First-principles data

O_ads on Re(0001) covered with one monolayer of Ru and then dosed with 300 L of O₂ at 600 K by the mean of r²SCAN and BEEF-vdW (remark: a saddle wasn't confirmed) => E_ads of the last O atoms -1.99 eV, average adsorption energy per O atom -2.53 eV
N-doped Rh Σ13(320) GB (N_Rh at the tight site) by LDA (CP2K, on a learned potential's structure, f shell: True) => area-specific resistance (ASR) 0.711 fΩ m²
(314̄0) grain boundary in ruthenium with oxygen replacing the host atom at the compressed site by r²SCAN (CP2K, on a learned potential's structure, f shell: True, mesh ang: 28, transmission mesh ang: 130) => area-specific resistance (ASR) 0.922 fΩ m²
amorphous Co₀.₅₀Si₀.₅₀ contact on Si (sample 1) with P in place of the Si atom at site 2 in the film (adjacent to 4 Co and 2 Si) by r²SCAN => volume increase due to the dopant 2.67 Å^3, residual ΔE after dopant removal 0.0062 eV, magnitude of the residual volume change ΔV_res after dopant removal 2.9 Å^3
oxygen on the (0001) face of ruthenium after a 30-langmuir dose of O₂ at 400 K by kinetic Monte Carlo on the mean of r²SCAN and BEEF-vdW => O coverage 0.67 ML
Se in a void of the film (site 3, with 3 Ti, 1 Ge and 3 Si as neighbours) at a contact of amorphous Ti0.50(Si,Ge)0.50 on Si0.5Ge0.5, sample 10 by r²SCAN => volume increase due to the dopant 9.70 Å^3, residual ΔE after dopant removal 0.25 eV, magnitude of the residual volume change ΔV_res after dopant removal 7.2 Å^3
C hopping along Si²⁺-O-Si⁴⁺ at a rough Si(001)/SiO2 interface (across 26: Si-O-Si 159°) by HSE06 (VASP, on relaxed structures, arrangements: 3, mesh: 1, relaxer: hse06) => migration barrier 0.29 eV
tin replacing silicon at site 1 (surrounded by 2 Ti and 5 Si) in atomic plane 1 of sample 2 of an amorphous Ti₀.₆₂Si₀.₃₈ contact on silicon by r²SCAN => volume increase due to the dopant 16.5 Å^3, residual ΔE after dopant removal 0.00056 eV, magnitude of the residual volume change ΔV_res after dopant removal 0.0042 Å^3
oxygen on the (111) face of platinum after a 30-langmuir dose of O₂ at 400 K by the mean of r²SCAN and BEEF-vdW (remark: a saddle wasn't confirmed) => E_ads of the last O atoms -1.08 eV, average adsorption energy per O atom -1.08 eV
boron diffusing via Si⁰–Si³⁺–O at the SiO₂/Si(110) interface strained by -1.2% (model A, entry 34: d(Si–Si) = 2.42 Å, ∠Si–O–Si = 143°) by r²SCAN (VASP, relaxed, arrangements: 3, test path: True) => migration barrier 1.85 eV
a Σ11(113) grain boundary in Co with S for its roomy atom by r²SCAN => GB segregation energy E_seg per defect -0.46 eV, volume expansion per unit boundary area 1.17 Å
form II of the molybdenum Σ19(116) grain boundary with both its spacious and its compressed atomic site vacant by LDA (VASP, on a learned potential's structure, mesh ang: 45) => GB segregation energy E_seg per defect -2.90 eV, grain boundary formation energy 2.173 J/m^2
Se-for-Si substitution at plane 2, site 2 (4-fold coordinated by Si) in a-Ni₀.₅₀Si₀.₅₀-on-Si contact sample 4 by r²SCAN (VASP, unrelaxed) => dopant segregation energy referenced to the bulk -1.31 eV, change in electron Schottky barrier height -0.846 eV
Ge jump between two O neighbors of Si⁴⁺ in Si(001)/SiO₂ interface model A (site 19, Si-O-Si bond angles of 144° and 155°) by HSE06 (VASP, on relaxed structures, arrangements: 3, spin orbit: False) => energy change ΔE of the diffusion jump 1.24 eV
B in a void of the film (site 3, with 3 Ti, 4 Ge and 1 Si as neighbours) at a contact of amorphous Ti0.50(Si,Ge)0.50 on Si0.5Ge0.5, sample 16 by a tunnelling model on r²SCAN (VASP, relaxed) => log10 of the specific contact resistivity in Ω·cm² -9.23
Ru (101̄3) grain boundary with S at interstitial site 1 and O at interstitial site 3 by LDA (CP2K, on a learned potential's structure) => area-specific resistance (ASR) 0.694 fΩ m²